First-principles data

AlSe, two-dimensional (2D) nanosheet, on the lattice of GaSe / DFT-LDA / conduction-band effective mass: 0.48 m_0
GeSi2N4 (P21/m), +1% uniaxial strain along [001], other dimensions held / GFN1-xTB (tight binding) / conduction-band effective mass: 0.92 m_0
LiInSe2 (I4/mcm) / SCAN / conduction-band effective mass: 0.23 m_0
calcite-type GaBO3 (R-3c) / DFT (PBEsol) / conduction-band effective mass: 0.57 m_0